First-principles data

r²SCAN+rVV10 run on CsAlSi (cesium aluminum silicide) (space group P4/nmm) finished: net moment = 0.00 μB per atom
DFT-r2SCAN run on CeHf2ON3 (space group Pnma) finished: computed band gap = 0.41 eV
optB88-vdW run on Cs₂Ta₂W₉S₂₂ (cesium tantalum tungsten sulfide) (space group Amm2) finished: computed band gap with spin-orbit coupling = 1.38 eV
DFT-r2SCAN run on NiZnAs (nickel zinc arsenide) (space group F4̄3m), (311) surface, ISPIN = 1 finished: surface energy = 1.07 J/m²
r²SCAN+rVV10 run on Y6In2N (space group Fm-3m) finished: density = 5.69 g/cm³, energy above competing phases = 61 meV/atom, cohesive energy = 4.80 eV/atom, states at Fermi level = 0.76 per eV per atom
r²SCAN+rVV10 run on LaPr₂AlN₄ (lanthanum praseodymium aluminum nitride) (space group Ima2) finished: density = 6.34 g/cm³, energy above competing phases = 134 meV/atom
r²SCAN+rVV10 run on SrHfSiO5 (space group C2/c) finished: net moment = 0.00 μB per atom
r²SCAN+rVV10 run on W₄SiTe₈ (space group F4̄3m) finished: net moment = 0.00 μB per atom
DFT-HSE06 run on KScSe₂ (potassium scandium selenide) (space group R3̄m) finished: computed least direct gap = 3.11 eV, computed band gap with spin-orbit coupling = 2.17 eV
DFT-HSE06 run on AgCdAsS₃ (space group P4₃22) finished: volume = 21.4 Å³ per atom
DFT-r2SCAN run on BiScO₃ (bismuth scandium oxide) (space group Pnma) finished: bulk modulus = 92 GPa
DFT-HSE06 run on BiMg₂GaO₆ (bismuth magnesium gallium oxide) (space group R3) finished: computed band gap = 3.34 eV
HSE06, as a correction to r²SCAN+rVV10 run on (0001) Ca₅Cd₄O₈(OH)F surface (space group P3̄m1) finished: ionisation energy by HSE06 = 7.72 eV, electron affinity by HSE06 at the most stable face = 4.05 eV
DFT-HSE06 run on (NH₄)₂Cd(NH₃)₂(C₂O₄)Cl₂ (space group P1̄) finished: computed least direct gap = 5.01 eV, computed band gap with spin-orbit coupling = 4.98 eV
OFR2 run on B2 HfCo (space group Pm-3m) finished: density = 12.48 g/cm³, states at Fermi level = 0.44 per eV per atom
DFT-r2SCAN run on AlSi₂C₂N (space group Cmc2₁) finished: shear modulus = 173 GPa, Young's modulus = 411 GPa
DFT-r2SCAN run on Ca₂Zr₃Ge₄ (calcium zirconium germanide) (space group P4₁2₁2) (remark: the magnetic order is undecided) finished: net moment = 0.03 μB per atom
DFT-r2SCAN run on NiSbO₄ (space group I4₁md) finished: net moment = 0.17 μB per atom
rev-vdW-DF2 run on Ge₂As₂Te₅ (space group P6₃mc) finished: net moment = 0.00 μB per atom
DFT-r2SCAN run on Mo2TcGe3Si3 (space group P212121) finished: shear modulus = 125 GPa, Young's modulus = 308 GPa
DFT-r2SCAN run on YbGeF6 (space group R-3), (01-15) surface finished: surface energy = 0.01 J/m²
DFT-r2SCAN run on NaY₂S₃ (sodium yttrium sulfide) (space group P6₃/mmc) finished: bulk modulus = 60 GPa
DFT-r2SCAN run on NbV₂S₄ (niobium vanadium sulfide) (space group P2₁/m) finished: density = 4.07 g/cm³, energy above competing phases = 80 meV/atom, cohesive energy = 5.22 eV/atom, states at Fermi level = 0.29 per eV per atom
r²SCAN+rVV10 run on Sc₁₈Sb₄N₁₇ (space group P3̄m1) finished: net moment = 0.00 μB per atom